Simulation summary

Formula, Space group, Functional, Result
AuNb₂Se₄, "P3m1, #156", r2SCAN+rVV10, mean net atomic charge of Au from Bader analysis 0.11 e; mean net atomic charge of Nb from Bader analysis 1.44 e; mean net atomic charge of Se from Bader analysis -0.75 e
NiRu3As4, Pm, DFT-r2SCAN, mean net atomic charge of Ni from Bader analysis 0.20 e; mean net atomic charge of Ru from Bader analysis 0.02 e; mean net atomic charge of As from Bader analysis -0.07 e
CmCr₂B₆, "Immm, #71", DFT-r2SCAN, average QTAIM charge on Cm 1.44 e; mean net atomic charge of Cr from Bader analysis 0.94 e; mean net atomic charge of B from Bader analysis -0.55 e
Li2CaNpF8, C2, r2SCAN+U, mean net atomic charge of Li from Bader analysis 0.92 e; mean net atomic charge of Ca from Bader analysis 1.70 e; mean net atomic charge of Np from Bader analysis 2.86 e; mean net atomic charge of F from Bader analysis -0.80 e
Pd₅Pt₆Bi, "Immm, #71", DFT-r2SCAN, mean net atomic charge of Pd from Bader analysis 0.08 e; mean net atomic charge of Pt from Bader analysis -0.23 e; mean net atomic charge of Bi from Bader analysis 0.97 e
Ce₂VO₂Se₂, "C2/m, #12", DFT-r2SCAN, mean net atomic charge of Ce from Bader analysis 1.96 e; mean net atomic charge of V from Bader analysis 1.36 e; mean net atomic charge of O from Bader analysis -1.34 e; mean net atomic charge of Se from Bader analysis -1.30 e
EuRhSi₃, "I4mm, #107", DFT-r2SCAN, mean net atomic charge of Eu from Bader analysis 1.37 e; mean net atomic charge of Rh from Bader analysis -1.53 e; mean net atomic charge of Si from Bader analysis 0.05 e
RaYBr₅, "C2/c, #15", r2SCAN+rVV10, mean net atomic charge of Ra from Bader analysis 1.63 e; mean net atomic charge of Y from Bader analysis 2.11 e; mean net atomic charge of Br from Bader analysis -0.75 e
LaAg₂Sn₂, "P2₁/m, #11", DFT-r2SCAN, mean net atomic charge of La from Bader analysis 1.56 e; mean net atomic charge of Ag from Bader analysis -0.55 e; mean net atomic charge of Sn from Bader analysis -0.23 e
MgTi₂CoIr₂Al₂, "P-4m2, #115", DFT-r2SCAN, mean net atomic charge of Mg from Bader analysis 1.56 e; mean net atomic charge of Ti from Bader analysis 1.39 e; mean net atomic charge of Co from Bader analysis -0.54 e; mean net atomic charge of Ir from Bader analysis -3.59 e; mean net atomic charge of Al from Bader analysis 1.69 e
Sr3RhO6, C2/m, DFT-r2SCAN, mean net atomic charge of Sr from Bader analysis 1.61 e; mean net atomic charge of Rh from Bader analysis 2.04 e; mean net atomic charge of O from Bader analysis -1.14 e
C₁₁H₁₃FN₂O₅, "P-1, #2", r2SCAN+rVV10, mean net atomic charge of C from Bader analysis 0.61 e; mean net atomic charge of H from Bader analysis 0.20 e; mean net atomic charge of O from Bader analysis -1.19 e; mean net atomic charge of N from Bader analysis -1.32 e; mean net atomic charge of F from Bader analysis -0.69 e
ZnCo₂Cl₆, "C2/c, #15", r2SCAN+U+rVV10, mean net atomic charge of Zn from Bader analysis 1.19 e; mean net atomic charge of Co from Bader analysis 1.24 e; mean net atomic charge of Cl from Bader analysis -0.61 e
C₈H₁₀K₄O₁₃, "C2, #5", r2SCAN+rVV10, mean net atomic charge of K from Bader analysis 0.88 e; mean net atomic charge of H from Bader analysis 0.40 e; mean net atomic charge of C from Bader analysis 1.13 e; mean net atomic charge of O from Bader analysis -1.27 e
Rh(SH)S, "R3m, #160", r2SCAN+rVV10, mean net atomic charge of Rh from Bader analysis 0.62 e; mean net atomic charge of H from Bader analysis 0.15 e; mean net atomic charge of S from Bader analysis -0.39 e
C₁₅H₁₂BrN₃O, "P-1, #2", r2SCAN+rVV10, mean net atomic charge of C from Bader analysis 0.13 e; mean net atomic charge of H from Bader analysis 0.07 e; mean net atomic charge of O from Bader analysis -1.18 e; mean net atomic charge of N from Bader analysis -0.53 e; mean net atomic charge of Br from Bader analysis -0.08 e
Hf₂ZnGe₄, "Cmcm, #63", DFT-r2SCAN, mean net atomic charge of Hf from Bader analysis 1.53 e; mean net atomic charge of Zn from Bader analysis 0.06 e; mean net atomic charge of Ge from Bader analysis -0.78 e
La₃Pd₂Ag₉, "Immm, #71", DFT-r2SCAN, mean net atomic charge of La from Bader analysis 1.57 e; mean net atomic charge of Pd from Bader analysis -0.54 e; mean net atomic charge of Ag from Bader analysis -0.40 e
Y₂IrO₆, "P4₂/mnm, #136", DFT-r2SCAN, mean net atomic charge of Y from Bader analysis 2.27 e; mean net atomic charge of Ir from Bader analysis 2.36 e; mean net atomic charge of O from Bader analysis -1.15 e
Y₂Nb₃Si₄, "P4₁2₁2, #92", DFT-r2SCAN, mean net atomic charge of Y from Bader analysis 1.56 e; mean net atomic charge of Nb from Bader analysis 0.76 e; mean net atomic charge of Si from Bader analysis -1.35 e
Mn₂O₃, "P-1, #2", r2SCAN+U, mean net atomic charge of Mn from Bader analysis 1.81 e; mean net atomic charge of O from Bader analysis -1.21 e
Zr₂CrCoIr₂Al₂, "P-4m2, #115", DFT-r2SCAN, mean net atomic charge of Zr from Bader analysis 1.57 e; mean net atomic charge of Cr from Bader analysis 0.23 e; mean net atomic charge of Co from Bader analysis -0.54 e; mean net atomic charge of Ir from Bader analysis -2.95 e; mean net atomic charge of Al from Bader analysis 1.54 e
C₆H₅Br₃Se, "C2/c, #15", r2SCAN+rVV10, mean net atomic charge of C from Bader analysis -0.06 e; mean net atomic charge of H from Bader analysis 0.07 e; mean net atomic charge of Se from Bader analysis 0.69 e; mean net atomic charge of Br from Bader analysis -0.24 e
Ti2Ni3Sn2, R3m, DFT-r2SCAN, mean net atomic charge of Ti from Bader analysis 1.38 e; mean net atomic charge of Ni from Bader analysis -0.81 e; mean net atomic charge of Sn from Bader analysis -0.17 e